Computed values

1. bare Mo(110) surface, reaction AcOH → C2H3O2* + H* (by C-H scission; AcOH = acetic acid), 1.12 nm² cell, gas at 10 Pa: transition-state theory on r2SCAN+rVV10 (remark: this method missed its lab check on sticking probabilities; the adsorbed molecule has a nearly broken bond; with estimated vibrations) log10 of the prefactor of the reaction from the adsorbed state in s⁻¹ (250 °C) 12.8, log10 of the rate constant of the reaction from the adsorbed state in s⁻¹ (250 °C) 7.3
2. tetragonal SnP, r2SCAN structure: r2SCAN + Boltzmann transport with a constant mean free path (remark: not checked against measurements) transverse orbital magnetoresistance Δρ/ρ (averaged over three axes, with field times mean free path at 100 T nm) 0.33 %, transverse orbital magnetoresistance Δρ/ρ (averaged over three axes, with field times mean free path at 1000 T nm) 13 %, longitudinal orbital magnetoresistance Δρ/ρ (averaged over three axes, with field times mean free path at 100 T nm) 0.068 %, longitudinal orbital magnetoresistance Δρ/ρ (averaged over three axes, with field times mean free path at 1000 T nm) 2.8 %